Calculated properties

When a slab model of the (110) surface of YZn2Zr (~7 Å thick, indexed on the ordered crystal's axes, outermost Y replaced by La) is calculated with DFT (PBEsol), the mean nearest-neighbour (NN) spacing is 2.845 Å, the thickness between the outermost atoms is 5.729 Å and the nearest-neighbour distance from a substitution site to the rest of the slab is 3.124 Å.

We ran DFT-LDA on rhombohedral As2CaGe2 (R-3m) (remark: doubtful: it includes the strain energy of another functional's geometry) and found that its E_f is -0.46 eV/atom.